| formula | symmetry | case | method | interchain binding energy (HSE06, no dispersion correction) [meV/Å] |
|---|---|---|---|---|
| orthorhombic SiSe2 | Ibam | scheme: MBD, parts: chains | the tool for HSE06 with many-body dispersion | -18 |
| As2TeS2 | C2/m, No. 12 | scheme: MBD, parts: chains | the tool for HSE06 with many-body dispersion | 11 |